Computed values

Formula, Method, Remark, Result
elementary step CH2CHCHCH2* + * → CH2CHCCH2* + H* on Rh(111), rev-vdW-DF2, this method missed its lab check, "intrinsic activation energy of the surface step, from the adsorbed reactant 0.43 eV; transition-state energy referenced to the vapour-phase reactant -1.89 eV"
the reaction CH2* → CH* + H* on Ir(211), RPBE//rev-vdW-DF2, -, "intrinsic activation energy of the surface step, from the adsorbed reactant 0.56 eV"